Computed values

Zn₂CdSSe₂ (P3m1) was studied in PBE0, where its calculated band gap equals 2.9 eV.

ZnCr₆GeC₂ (P4/mmm) was studied in PBEsol, where its calculated band gap equals 0.0 eV.

Within PBE0, B₂AlP₂As (P3m1) is found to have a calculated band gap of 2.0 eV.

CaNa₂NI (P4/mmm) (+1.5% axial strain in the [100] direction) was studied in mBJ, where its calculated band gap equals 1.3 eV.

Pt3Cu (Pmmm) (-1.2% uniaxial strain along [001]) was studied in PBE, where its calculated band gap equals 0.0 eV.

Within WC, GeSSe (P3m1) (-2.4% biaxial strain in the (0001) plane, other dimensions held) is found to have a calculated band gap of 0.0 eV.

Mn2NBr (R-3m) was studied in HSEsol (remark: not the ground state), where its calculated band gap equals 0.0 eV.

Ga3P2Bi (I-4m2) was studied in HSE06, where its calculated band gap equals 0.2 eV.